Simulation summary

Within HSE06, Hg₄O₂BrF (space group C2) is found to have a computed band gap of 2.53 eV. RbLuF₄ (space group P-6) was studied in r2SCAN, where its volume equals 14.3 Å³/atom. Within r2SCAN, BaMg3Te4 (space group I-42m) is found to have a density of 4.34 g/cm³, an energy above competing phases of 114 meV/atom and a cohesive energy of 3.24 eV/atom. Within r2SCAN+U, NaCdMoF₆ (space group P321) (remark: the magnetic order is undecided) is found to have a largest atomic moment of 1.76 μB, a magnetisation of 0.09 T and a lead of parallel spins over the best other order of 0.0 meV per magnetic atom. Within PBEsol, NbFe₄Al₅ (space group C2/m) is found to have a density of 5.97 g/cm³ and a states at Fermi level of 0.13 per eV per atom. 3R-AgCrO₂ was studied in r2SCAN+U, where its formation energy equals -1.65 eV/atom. Within r2SCAN+rVV10, Li2SnBr6 (space group R-3) is found to have a density of 4.24 g/cm³, an energy above competing phases of -26 meV/atom and a cohesive energy of 2.93 eV/atom. YScCu2Sn (space group P42/mnm) (no spin) was studied in r2SCAN, where its formation energy equals -0.46 eV/atom.